DFT results

| compound | symmetry | method | result |
|---|---|---|---|
| NaCo(SO4)F·2H2O | P21/m | r2SCAN+U | elastic constant (C11) 79.2 GPa; elastic constant (C12) 34.5 GPa; elastic constant (C13) 31.3 GPa; elastic constant (C22) 94.7 GPa; elastic constant (C23) 32.6 GPa; elastic constant (C33) 77.2 GPa |
| monoclinic C₄H₄Al₂Br₆N₂ | P2₁/c | r2SCAN+rVV10 | energy of formation -0.60 eV/atom |
| hexagonal YbZnSn | P6₃mc | DFT (r2SCAN) | wavelength (dip in reflectance) 740 nm; reflectance (dip in reflectance) 42 % |
| orthorhombic Cm₃SbO₇ | Cmcm | r2SCAN shifted to the HSE06 gap | onset of direct absorption at 1 per μm 3.90 eV; calculated onset above band gap 0.37 eV; onset of direct absorption at 10 per μm 5.02 eV; direct absorption at 589 nm 0.00 per μm; efficiency of an ideal solar cell 0.5 μm thick by direct absorption 0.3 % |
| rhombohedral NaNi₂NpO₆ | R3 | r2SCAN+U | distance to the next valence band of its spin 0.09 eV |
| rhombohedral LaMg₂CuAu₄ | R-3m | DFT (r2SCAN) | wavelength (dip in reflectance) 440 nm; reflectance (dip in reflectance) 52 % |
| ErMn12 | I-4m2 | DFT (r2SCAN) | bulk modulus 68 GPa |
| Cu2CdSnSe2S2 | C2 | DFT (r2SCAN) | mean Bader basin volume (Cu) 14.9 Å³; mean Bader basin volume (Cd) 20.8 Å³; mean Bader basin volume (Sn) 20.6 Å³; mean Bader basin volume (Se) 29.7 Å³; mean Bader basin volume (S) 25.9 Å³ |